Computed values

Crystal; Case; Theory; Remark; Base-10 logarithm of the unimolecular rate constant from the adsorbed state in s⁻¹ at 250 °C
amorphous SiO2 with 4.1 Si-CH3 per nm²; reaction MoOCl4 → MoOCl3* + Cl* (opening one of the surface's Si-O bonds), 1.45 nm² cell, gas at 10 Pa; transition-state theory on HSE06-D3(BJ)//r2SCAN+rVV10; "r2SCAN+rVV10 missed its lab check on sticking probabilities; a higher saddle may lie on the way; may include the release of crowding strain; one patch of a glass that a learned potential made; the slab may have a lower form; with estimated vibrations"; -1.9